Simulation summary

Task: estimate the Meep, on r²SCAN result for In<sub>5</sub>Ir (Pmma).
Answer: wire-grid polarizer extinction ratio at 248 nm 21.1 dB and wire-grid polarizer transmittance at 248 nm 50 %

Task: estimate the Meep, on r²SCAN result for B<sub>6</sub>InNi<sub>2</sub>Y<sub>4</sub> (R-3m).
Answer: wire-grid polarizer extinction ratio at 248 nm 24.7 dB and wire-grid polarizer transmittance at 248 nm 44 %

Q: What does an index that was given by hand give for inverse spinel Fe<sub>2</sub>NiO<sub>4</sub> (Imma) (gap: HSE06, wavelength: 248, period: 100, width: 30, height: 150) (remark: with an index that was given by hand)?
A: The wire-grid polarizer extinction ratio at 248 nm is 19.9 dB, the wire-grid polarizer transmittance at 248 nm is 53 %, the thin-film refractive index (n) at λ = 248 nm is 2.77 and the optical constant k of the film at 248 nm is 0.77.

Q: What does Meep, on r²SCAN+U with the gap of HSE06 give for Cr<sub>2</sub>O<sub>4</sub>Si (Fddd)?
A: The wire-grid polarizer extinction ratio at 248 nm is 2.1 dB and the wire-grid polarizer transmittance at 248 nm is 92 %.

Q: What does Meep, on r²SCAN give for Ba<sub>2</sub>Cd<sub>17</sub> (R-3m)?
A: The wire-grid polarizer extinction ratio at 248 nm is 10.9 dB and the wire-grid polarizer transmittance at 248 nm is 41 %.

Q: What does Meep, on r²SCAN give for N<sub>4</sub>Sc<sub>3</sub>Zr (Cmmm)?
A: The wire-grid polarizer extinction ratio at 248 nm is 27.5 dB and the wire-grid polarizer transmittance at 248 nm is 47 %.

Task: estimate the Meep, on r²SCAN+U with the gap of HSE06 result for TbFeO3 (Pnma).
Answer: wire-grid polarizer extinction ratio at 248 nm 26.1 dB and wire-grid polarizer transmittance at 248 nm 44 %

Q: What does Meep, on r²SCAN give for AsPdS (P2<sub>1</sub>3)?
A: The wire-grid polarizer extinction ratio at 248 nm is 21.8 dB and the wire-grid polarizer transmittance at 248 nm is 43 %.

Q: What does Meep, on r²SCAN+rVV10 give for ScZr2In (P4/mmm)?
A: The wire-grid polarizer extinction ratio at 248 nm is 21.4 dB and the wire-grid polarizer transmittance at 248 nm is 43 %.

Task: estimate the Meep, on r²SCAN result for Co<sub>7</sub>Pt<sub>6</sub> (R-3m).
Answer: wire-grid polarizer extinction ratio at 248 nm 22.1 dB and wire-grid polarizer transmittance at 248 nm 48 %

Q: What does Meep, on r²SCAN give for body-centered cubic V?
A: The wire-grid polarizer extinction ratio at 248 nm is 27.5 dB and the wire-grid polarizer transmittance at 248 nm is 68 %.

Task: estimate the Meep, on r²SCAN with the gap of HSE06 result for K2Mn3S4 (P2/c).
Answer: wire-grid polarizer extinction ratio at 248 nm 18.9 dB and wire-grid polarizer transmittance at 248 nm 55 %

Task: estimate the Meep, on r²SCAN result for Co<sub>4</sub>GaGeMn<sub>2</sub> (R-3m).
Answer: wire-grid polarizer extinction ratio at 248 nm 26.4 dB and wire-grid polarizer transmittance at 248 nm 45 %

Task: estimate the Meep, on r²SCAN with the gap of HSE06 result for La<sub>6</sub>O<sub>12</sub>Os (R-3).
Answer: wire-grid polarizer extinction ratio at 248 nm 5.9 dB and wire-grid polarizer transmittance at 248 nm 71 %

Q: What does Meep, on r²SCAN with the gap of HSE06 give for BCLi (P6<sub>3</sub>/mmc)?
A: The wire-grid polarizer extinction ratio at 248 nm is 20.4 dB and the wire-grid polarizer transmittance at 248 nm is 46 %.

Q: What does Meep, on r²SCAN give for Ge<sub>5</sub>Mn<sub>12</sub> (I4/m) (gap: HSE06, wavelength: 248, period: 100, width: 30, height: 150)?
A: The wire-grid polarizer extinction ratio at 248 nm is 30.7 dB and the wire-grid polarizer transmittance at 248 nm is 45 %.